{"compound": "Ba2In2O5", "space_group": "C2/m", "method": "SCAN+rVV10", "remark": "doubtful", "hole mass (harmonic mean over directions) [m_e]": 1.417}